## BiLiTl2Cl6 [P4/mmm, #123]
PBEsol results
theoretical direct gap E_g,dir: 1.517 eV

## MoSTe [R3m, #160]
r2SCAN+rVV10 results
theoretical direct gap E_g,dir: 1.462 eV